1. otherwise uncovered silicon (001) surface with 2×1 periodicity, reaction CH2* → CH* + H* (decomposition of an adsorbed fragment; the group's H moves to a surface Si atom that is two bonds from its site) bridging the two atoms of one dimer (Si and Si), 2.36 nm² cell: rev-vdW-DF2//r2SCAN+rVV10 (remark: not checked against measurements) E_rxn 0.54 eV
2. cubic indium sesquioxide, native O interstitial, in its lowest form at each charge: hybrid DFT (HSE06) (remark: not checked against measurements) (+1/0) donor level above the valence band 1.03 eV, pressure coefficient of ε(+1/0) − EV -10 meV/GPa, pressure derivative of the (+1/0) level depth below the conduction-band minimum 47 meV/GPa
3. aqueous etch step in which water, assisted by H₃PO₄, cleaves the Si-Si bond of the Si cluster model Si(SiH₃)(OH)₂-SiH₃, 3 further explicit waters, etchant at 1 mol/L, direct path with no adduct: ωB97M-V/SMD//B3LYP-D4 (remark: this method missed its lab check; the change with temperature is unreliable) Δ‡G at 80 °C (greatest increase from the reactants or any preceding local minimum) 104.5 kJ/mol, log10(k_Eyring/s⁻¹) per bond at 80 °C with 1 mol/L etchant -2.6, Δ‡G at 160 °C (greatest increase from the reactants or any preceding local minimum) 120.8 kJ/mol, log10(k_Eyring/s⁻¹) per bond at 160 °C with 1 mol/L etchant -1.6
4. alpha-gallia (space group R-3c), Ag-for-Ga substitution: hybrid DFT (HSE06) (remark: less sure for a partly filled d or f shell; the host's gap may be too narrow) (−1/−2) double acceptor level above the valence band 3.12 eV, (−1/−2) double acceptor level below the conduction band 1.51 eV
5. amorphous In-Ga-Zn oxide (In:Ga:Zn = 3:1:2), In atom (bonded to 5 O; 2.85 Å from the defect) at interstitial H (charge +1; as a hydroxyl; nearest metals Zn at 2.3 Å, Zn at 2.3 Å, Zn at 2.5 Å, In at 2.6 Å and In at 2.7 Å): DFT (r2SCAN) (remark: such values missed their lab check, which had only other elements; a learned potential made the glass) ¹¹⁵In quadrupole coupling C_Q (eQV_zz/h) -152 MHz, asymmetry ηQ of the quadrupole coupling tensor 0.72
6. gaseous MoSF2, name: difluorosulfidomolybdenum: CCSD(T)//ωB97X-D3(BJ) (remark: not checked against measurements) adiabatic ionisation energy 8.92 eV, vertical electron affinity 1.84 eV, adiabatic electron affinity (AEA) 2.10 eV
7. low-density amorphous structure of InGaZnO₄ at 5.53 grams per cubic centimetre, O atom (bonded to 1 In, 1 Ga and 1 Zn; to 2 In, 1 Ga and 1 Zn without the defect; 2.95 Å from the defect) at an O vacancy (charge +2; the missing O was bonded to 1 In and 2 Ga; nearest metals In at 2.3 Å, Ga at 2.5 Å, Zn at 2.9 Å, Ga at 3.1 Å and Ga at 3.5 Å): DFT (r2SCAN) (remark: not checked against measurements; a learned potential made the glass; without the cell's charged background, about 0.2 eV higher per unit of positive charge; with the core hole its sign may differ) O 1s XPS binding energy shift (initial-state approximation) referenced to the mean of all O sites in the defect-free film 0.23 eV, initial-state ΔBE(O 1s) vs. the same atom without the defect -0.11 eV
8. ligand-exchange pathway from TiBr₄ + SiH(CH₃)₃ to TiHBr₃ + SiBr(CH₃)₃ in the gas phase: r2SCAN-D4//ωB97X-D3(BJ) (remark: not checked against measurements) ΔH of reaction at 298 K 76.8 kJ/mol
9. amorphous SiO2 with 4.1 OH per nm², (2,4-dimethylpentadienyl)(ethylcyclopentadienyl)ruthenium adsorbed on a full inhibitor layer of trimethoxy(propyl)silane (bound by Si(nPr)(OMe)3 + H* → SiC5H13O2* + CH4O; 2.8 per nm²), 1.45 nm² cell, gas at 10 Pa: transition-state theory on optB88-vdW//r2SCAN+rVV10 (remark: not checked against measurements; one patch of a glass that a learned potential made; the slab has a lower form; with estimated vibrations) log10 θ_mol,eq (fractional, non-reactive) at 250 °C -7.4
10. gas-phase reaction GeH3(OEt) → GeH2 + EtOH: r2SCAN-D4//PBE0-D3(BJ) (remark: not checked against measurements) Δ‡H at 298 K (one step) 214.1 kJ/mol
11. m-tantalum trisulphide, r2SCAN structure, axes b < a < c: hybrid DFT (HSE06) (remark: without dispersion, so weakly bound layers or chains may lie too far apart) ρ×λ figure of merit (constant mean free path, from the isotropic average of the conductivity tensor) 67.0 ×10⁻¹⁶ Ω m²
12. 4H-SiC(0001), with one OH on each top Si atom, reaction OH* + BuSH → SBu* + H2O (BuSH = butanethiol), 0.98 nm² cell, gas at 10 Pa: transition-state theory on ωB97M-V//r2SCAN+rVV10 (remark: r2SCAN+rVV10 missed its lab check on sticking probabilities; a higher saddle may lie on the way; on the hexagonally stacked one of this polytype's two terraces) kB T² d ln k/dT for the reaction from the adsorbed state at 250 °C 3.49 eV, lg(k/s⁻¹) for the reaction starting from the adsorbed state, 250 °C -23.2, log10 of the back-reaction rate constant in s⁻¹ at 250 °C -11.6, log10 of the reactive sticking probability at 250 °C -35.9